DFT results

| Crystal | Symmetry | System | Theory | Result | lab value |
|---|---|---|---|---|---|
| Hf2ZrIrAu2Al3 | Amm2 | - | HSE06 hybrid DFT | DOS near EF (about ±0.4 eV) 0.404 states/eV per atom | - |
| SrZnIn3 | Fmm2 | - | DFT (PBEsol) | DOS near EF (about ±0.4 eV) 0.303 states/eV per atom; Hill-averaged shear modulus GH 25.49 GPa; Young's modulus E in the Hill approximation 64.83 GPa; Hill-averaged Poisson ratio 0.272; longitudinal wave speed cL in a polycrystal 3.524 km/s; transverse sound velocity vt of the polycrystalline aggregate 1.973 km/s | - |
| zinc-blende AlAs | F-43m | (110) surface, 16.1 Å film | r2SCAN meta-GGA | computed minimum direct energy gap 1.934 eV | bulk AlAs (zincblende, F-43m): smallest direct gap = 3.03 eV (300 K, excitonic gap, high impurity content, photoluminescence) |
| KNaTeBr6(11-20) slab | P312 | film 11.0 angstroms in thickness | r2SCAN meta-GGA | ⟨dNN⟩ 2.749 Å; z_max − z_min of the slab's atomic positions 11.31 Å; smallest interatomic separation 2.534 Å | - |